Calculated properties

With r²SCAN, we obtain for Y<sub>5</sub>Co<sub>2</sub>Te<sub>2</sub> (space group Cmcm, #63) a shear modulus of 36 GPa and an E-modulus of 90 GPa.